Simulation summary

Calculations on Pt on the Nb site (PtNb) in NbB2 (No. 191) with r2SCAN meta-GGA yield a Bader charge on Pt of -0.40 e, a Pt site moment, m(Pt) of 0 μ_B, a relaxation volume of 3.9 Å^3, a shortest platinum-boron distance of 2.18 Å and a shortest platinum-niobium distance of 2.64 Å.
Calculations on vacancy-assisted Pt migration in Pd2Si (No. 189) (on Pd's site, paired with a vacancy of Pd) with r2SCAN meta-GGA yield a QTAIM charge of Pt in the ground-state configuration of -1.27 e, a Pt magnetic moment in the lowest-energy configuration of 0 μ_B, a relaxation volume in the lowest-energy state of -5.3 Å^3, a d_min(Pt-Si) in the lowest-energy configuration of 2.37 Å and a d_min(Pt-Pd) in the lowest-energy configuration of 2.85 Å.
Calculations on interstitial Pt (Pt_i) diffusion in Ti2CN (No. 141) (an ordered alloy) with r2SCAN meta-GGA yield a QTAIM charge of Pt in the ground-state configuration of -1.06 e, a Pt magnetic moment in the lowest-energy configuration of 0 μ_B, a relaxation volume in the lowest-energy state of 26.1 Å^3, a d_min(Pt-C) in the lowest-energy configuration of 2.15 Å and a d_min(Pt-Ti) in the lowest-energy configuration of 2.38 Å.